crystal & symmetry & method & result \\
\hline
hexagonal GeW & P$\bar{6}$m2, no. 187 & PBEsol & density 13.63 g/cm³; mean distance to the nearest neighbour 2.563 Å; lattice constant a 3.173 Å; lattice constant c 3.584 Å; mean distance from the Ge site to its 6 nearest neighbours 2.563 Å \\
rhombohedral CuSbTe$_{2}$ & R$\bar{3}$m, no. 166 & r2SCAN & density 7.136 g/cm³; mean distance to the nearest neighbour 2.889 Å; lattice constant a 4.171 Å; lattice constant c 20.41 Å; mean distance from the Sb site to its 6 nearest neighbours 3.083 Å \\